| compound | symmetry | case | experimental value | functional | Debye temperature ΘD from the average sound velocity [K] |
|---|---|---|---|---|---|
| Sc2SbS | R-3m | on the lattice of Sc2BiS | - | r2SCAN meta-GGA | 384.9 |
| monoclinic ScHOSe | No. 11 | at the lattice parameters of LuHOSe | - | r2SCAN meta-GGA | 355.4 |
| orthorhombic Ta2Co3NiSi4 | No. 21 | at the lattice parameters of Hf2Co3NiSi4 | - | r2SCAN meta-GGA | 437.3 |
| AlB2-type tungsten diboride | No. 191 | - | - | optB88-vdW | 546.8 |
| MnIr2Ga | Fm-3m | - | - | DFT (PBEsol) | 347.9 |
| orthorhombic Sr2RhZn | No. 38 | - | - | SevenNet-l3i5 (machine-learned potential) | 182.6 |
| orthorhombic W2Ru5Al | No. 38 | - | - | r2SCAN meta-GGA | 379.2 |
| orthorhombic ordered Ge0.5Si0.5O2 | No. 65 | at the lattice parameters of SnSiO4 | - | r2SCAN meta-GGA | 755.5 |
| monoclinic SrYLuF8 | No. 12 | - | - | PET-MAD-S 1.6 (machine-learned potential) | 344.3 |
| tetragonal BeMg3S4 | No. 121 | at the lattice parameters of BeCd3S4 | - | r2SCAN meta-GGA | 445.3 |
| orthorhombic ordered Cd0.8Mg0.2S0.8Te0.2 | No. 44 | - | - | r2SCAN meta-GGA | 213.8 |
| tetragonal Zr2ZnAl | No. 123 | - | - | DFT-LDA | 355.3 |
| tetragonal MnCoP2 | No. 123 | P = 6 GPa | - | HSE06 hybrid DFT | 584.5 |
| tetragonal NbPt2Co | No. 123 | - | - | HSE06 hybrid DFT | 400.6 |
| V5Al | C2/m | - | - | HSE06 hybrid DFT | 430.9 |
| NbZrW2C4 | P2/m | on the lattice of HfZrW2C4 | - | DFT (PBEsol) | 627.8 |
| trigonal ordered MgS0.25Te0.75 | No. 156 | - | - | r2SCAN meta-GGA | 217.2 |
| monoclinic Ba3HfZr2As6 | No. 12 | at the lattice parameters of Ba3HfZr2P6 | - | DFT (PBEsol) | 287.5 |
| orthorhombic B4P3As | No. 38 | at the lattice parameters of B4P3Sb | - | r2SCAN meta-GGA | 900.4 |
| monoclinic Ta3W2 | No. 12 | - | Ta0.60W0.40 (alloy, A2 (bcc), Im-3m): Debye temperature 291 K (calorimetric, low-temperature limit) | r2SCAN meta-GGA | 265.8 |
| triclinic KSeO4 | No. 2 | - | - | r2SCAN meta-GGA | 237.0 |
| orthorhombic BaCuSi2 | No. 63 | - | - | DFT (PBEsol) | 349.1 |
| InAlO3 | R3c | - | - | DFT (PBEsol) | 618.2 |
| monoclinic ZrNb4 | No. 12 | - | - | r2SCAN meta-GGA | 202.7 |
| tetragonal ZrGaAl2 | No. 123 | - | - | r2SCAN meta-GGA | 435.0 |
| hexagonal LuNbN2 | No. 194 | - | - | r2SCAN meta-GGA | 609.2 |
| InB4P4Sb | Imm2 | - | - | MACE-MPA-0 (machine-learned potential) | 379.9 |
| Al2Zr2Se3S3 | Pm | on the lattice of Sc2Zr2Se3S3 | - | DFT (PBEsol) | 294.9 |
| trigonal SrMnTeO6 | No. 149 | - | - | DFT (PBEsol) | 442.7 |
| rhombohedral zinc tin trioxide | No. 155 | - | - | DFT (PBEsol) | 430.2 |
| rhombohedral Ga4In3N7 | No. 160 | - | - | DFT (PBEsol) | 470.5 |
| hexagonal YIrP | No. 187 | - | - | DFT (PBEsol) | 297.0 |